Task: estimate the SevenNet-0 (machine-learned potential) result for Li2ZrTeO6 (space group R3) ((0001) plane strained biaxially by -0.8%).
Answer: total energy per atom referenced to zero strain 0.895 meV per atom and average in-plane stress (σxx + σyy)/2 (tensile > 0) -1.626 GPa

Q: What does DFT-PBEsol give for AlGa2N3 (space group Cmc21) (uniaxial strain ε = +1.2% along [010])?
A: The total energy per atom referenced to zero strain is 1.452 meV per atom and the uniaxial normal stress (compression negative) is 3.549 GPa.

Q: What does DFT-PBE give for ScAlO3 (space group C2/m) (uniaxial strain ε = -3% along [010])?
A: The total energy per atom referenced to zero strain is 9.594 meV per atom and the uniaxial normal stress (compression negative) is -9.654 GPa.

Task: estimate the PET-OMat-S (machine-learned potential) result for V2HfTa2C5 (space group Immm) (under biaxial strain of +1.6% in the (010) plane, other dimensions fixed).
Answer: total energy per atom referenced to zero strain 11.18 meV per atom and average in-plane stress (σxx + σyy)/2 (tensile > 0) 9.976 GPa